Calculated properties

When an inhibitor layer of pentanenitrile (bound by BuCN → C5H8N* + ½ H2) on clean molybdenum (110) surface (in-plane cell area 1.54 nm²) is calculated with optB88-vdW//r2SCAN+rVV10 (remark: r2SCAN+rVV10 missed its lab check on layers' densities and losses), the reaction energy per molecule for raising the grafting density from 0 to 0.7 nm⁻² is -3.14 eV, the reaction energy per molecule for raising the grafting density from 0.7 to 1.3 nm⁻² is -3.15 eV, the reaction energy per molecule for raising the grafting density from 1.3 to 2 nm⁻² is -2.61 eV, the reaction energy per molecule for raising the grafting density from 2 to 2.6 nm⁻² is -1.75 eV and the reaction energy per molecule for raising the grafting density from 2.6 to 3.3 nm⁻² is -0.08 eV.
When an inhibitor layer of butyltrihydroxysilane (bound by Si(nBu)(OH)3 → SiC4H11O3* + ½ H2) on bare TiN(100) surface (in-plane cell area 1.78 nm²) is calculated with rev-vdW-DF2//r2SCAN+rVV10 (remark: r2SCAN+rVV10 missed its lab check on layers' densities and losses; its electronic state is in doubt), the reaction energy per molecule for raising the grafting density from 3.9 to 4.5 nm⁻² is -3.04 eV, the reaction energy per molecule for raising the grafting density from 4.5 to 5 nm⁻² is -2.60 eV and the reaction energy per molecule for raising the grafting density from 5 to 5.6 nm⁻² is -2.69 eV.